DFT results

r2SCAN gives AuZn3 in P63/mmc a ρ × λ (worst axis) of 9.92 ×10⁻¹⁶ Ω m².